According to r2SCAN, Be13C5N2 (space group Pnma, No. 62) has a density of 2.50 g/cm³, an energy above competing phases of 33 meV/atom and a cohesive energy of 5.32 eV/atom.